r2SCAN+D3(BJ) gives rhombohedral antimony telluride in R-3m (uniaxial strain ε = +0.8% along [1-100]) a softest optical mode frequency at q = 0 (negative if unstable) of 47.68 cm-1.